## MgNb18Ga11 [C2], dilute Mg solute
DFT (r2SCAN) results
remark: with the Mg on Nb
heat of solution of the dopant: 0.41 eV
heat of solution of the dopant at saturation: 0.49 eV
change of volume by one atom of the dopant: 2.2 Å³
binding energy of the dopant with a vacancy: 0.52 eV

## Nb15OsB16 [Cmm2, no. 35], single osmium impurity atom
DFT (r2SCAN) results
heat of solution of the dopant: 0.95 eV
heat of solution of the dopant at saturation: 1.02 eV
change of volume by one atom of the dopant: -4.1 Å³
binding energy of the dopant with a vacancy: 1.10 eV

## W15Mo16Rh [F-43m, no. 216], single rhodium impurity atom
DFT (r2SCAN) results
heat of solution of the dopant: 0.70 eV
heat of solution of the dopant at saturation: 1.10 eV
change of volume by one atom of the dopant: -1.8 Å³
binding energy of the dopant with a vacancy: 0.54 eV

## Zr15InSi16 [Cm, no. 8], single indium impurity atom
DFT (r2SCAN) results
remark: with the In on Si
heat of solution of the dopant: 0.56 eV
heat of solution of the dopant at saturation: 0.80 eV
change of volume by one atom of the dopant: 10.7 Å³
binding energy of the dopant with a vacancy: 0.08 eV

## W15Mo16Fe [F-43m, no. 216], single iron impurity atom
DFT (r2SCAN) results
remark: with the Fe on Mo
heat of solution of the dopant: 0.67 eV
heat of solution of the dopant at saturation: 0.67 eV
change of volume by one atom of the dopant: -2.8 Å³
binding energy of the dopant with a vacancy: -0.02 eV

## Ta24W7Co [Fmmm], dilute Co solute
DFT (r2SCAN) results
heat of solution of the dopant: 0.09 eV
heat of solution of the dopant at saturation: 0.63 eV
change of volume by one atom of the dopant: -4.5 Å³
binding energy of the dopant with a vacancy: 0.41 eV

## LiNb18Ga11 [C2, no. 5], single lithium impurity atom
DFT (r2SCAN) results
remark: with the Li on Nb
heat of solution of the dopant: 0.96 eV
heat of solution of the dopant at saturation: 1.35 eV
change of volume by one atom of the dopant: -0.1 Å³
binding energy of the dopant with a vacancy: 0.54 eV

## Y16VRh15 [Fm-3m], dilute V solute
DFT (r2SCAN) results
heat of solution of the dopant: 0.73 eV
heat of solution of the dopant at saturation: 0.77 eV
change of volume by one atom of the dopant: 5.2 Å³
binding energy of the dopant with a vacancy: -0.38 eV

## Zr48CoSi15 [P1, no. 1], single cobalt impurity atom
DFT (r2SCAN) results
heat of solution of the dopant: 0.06 eV
heat of solution of the dopant at saturation: 0.69 eV
change of volume by one atom of the dopant: -2.4 Å³
binding energy of the dopant with a vacancy: 0.18 eV

## Nb15SiB16 [Cmm2, no. 35], single silicon impurity atom
DFT (r2SCAN) results
remark: with the Si on B
heat of solution of the dopant: -0.23 eV
heat of solution of the dopant at saturation: 0.98 eV
change of volume by one atom of the dopant: 7.7 Å³
binding energy of the dopant with a vacancy: 0.73 eV

## Ni7BeSi16 [Fm-3m, no. 225], single beryllium impurity atom
DFT (r2SCAN) results
remark: with the Be on Si
heat of solution of the dopant: -0.85 eV
heat of solution of the dopant at saturation: -0.45 eV
change of volume by one atom of the dopant: -7.1 Å³
binding energy of the dopant with a vacancy: -0.74 eV

## Ti11HgB24 [R-3m, no. 166], single mercury impurity atom
DFT (r2SCAN) results
heat of solution of the dopant: 5.61 eV
heat of solution of the dopant at saturation: 5.61 eV
change of volume by one atom of the dopant: 8.2 Å³
binding energy of the dopant with a vacancy: 0.59 eV

## CoCu47Sn16 [Cm, no. 8], single cobalt impurity atom
DFT-PBEsol results
heat of solution of the dopant: 0.31 eV
heat of solution of the dopant at saturation: 0.51 eV
change of volume by one atom of the dopant: -2.7 Å³
binding energy of the dopant with a vacancy: 0.06 eV

## Hf15SbN8 [Imm2, no. 44], single antimony impurity atom
DFT (r2SCAN) results
heat of solution of the dopant: 3.56 eV
heat of solution of the dopant at saturation: 4.95 eV
change of volume by one atom of the dopant: 3.4 Å³
binding energy of the dopant with a vacancy: 1.91 eV

## HfV47N24 [Cm, no. 8], single hafnium impurity atom
DFT (r2SCAN) results
heat of solution of the dopant: -0.22 eV
heat of solution of the dopant at saturation: 1.17 eV
change of volume by one atom of the dopant: 7.2 Å³
binding energy of the dopant with a vacancy: 0.27 eV

## TiAg20Au15 [Pmm2, no. 25], single titanium impurity atom
DFT-PBEsol results
remark: with the Ti on Ag
heat of solution of the dopant: -0.41 eV
heat of solution of the dopant at saturation: 0.86 eV
change of volume by one atom of the dopant: -0.6 Å³
binding energy of the dopant with a vacancy: 0.03 eV

## W31Ga [Fm-3m, no. 225], single gallium impurity atom
DFT (r2SCAN) results
heat of solution of the dopant: 0.72 eV
heat of solution of the dopant at saturation: 0.83 eV
change of volume by one atom of the dopant: -1.3 Å³
binding energy of the dopant with a vacancy: 0.44 eV

## Ir16Si15Sb [Cm, no. 8], single antimony impurity atom
DFT (r2SCAN) results
heat of solution of the dopant: 0.38 eV
heat of solution of the dopant at saturation: 0.80 eV
change of volume by one atom of the dopant: 8.4 Å³
binding energy of the dopant with a vacancy: 0.48 eV

## Pt15AgB16 [Cm, no. 8], single silver impurity atom
DFT (r2SCAN) results
heat of solution of the dopant: 1.23 eV
heat of solution of the dopant at saturation: 1.23 eV
change of volume by one atom of the dopant: 0.6 Å³
binding energy of the dopant with a vacancy: 0.55 eV

## Ti15OsSi16 [Cm], dilute Os solute
DFT (r2SCAN) results
heat of solution of the dopant: 0.57 eV
heat of solution of the dopant at saturation: 1.71 eV
change of volume by one atom of the dopant: -3.9 Å³
binding energy of the dopant with a vacancy: 0.62 eV

## W7Mo24Zn [Fm-3m], dilute Zn solute
DFT (r2SCAN) results
heat of solution of the dopant: 0.56 eV
heat of solution of the dopant at saturation: 0.66 eV
change of volume by one atom of the dopant: -2.0 Å³
binding energy of the dopant with a vacancy: 0.22 eV

## Ru15B24P [P3m1, no. 156], single phosphorus impurity atom
DFT (r2SCAN) results
remark: with the P on B
heat of solution of the dopant: 0.55 eV
heat of solution of the dopant at saturation: 1.42 eV
change of volume by one atom of the dopant: 7.5 Å³
binding energy of the dopant with a vacancy: 0.42 eV

## W15MnB16 [C2, no. 5], single manganese impurity atom
DFT (r2SCAN) results
heat of solution of the dopant: -0.61 eV
heat of solution of the dopant at saturation: 0.09 eV
change of volume by one atom of the dopant: -2.2 Å³
binding energy of the dopant with a vacancy: -0.28 eV

## W31Cd [Fm-3m, no. 225], single cadmium impurity atom
DFT (r2SCAN) results
heat of solution of the dopant: 2.45 eV
heat of solution of the dopant at saturation: 2.45 eV
change of volume by one atom of the dopant: 2.6 Å³
binding energy of the dopant with a vacancy: 0.68 eV